Calculated properties

Ba3IrMn2O9 (space group R3m) by MACE-MPA-0 (machine-learned potential) -> volume per atom 14.4 Å^3/atom
Co3Fe (space group C2/m), -1.2% (001) biaxial strain by MEAM (force field) -> volume per atom 11.2 Å^3/atom
ZrTiSi4 (space group C2/m), -1% (010) biaxial strain by r2SCAN meta-GGA -> volume per atom 15.3 Å^3/atom
RuCoAl2 (space group P4/mmm) by r2SCAN meta-GGA -> volume per atom 12.3 Å^3/atom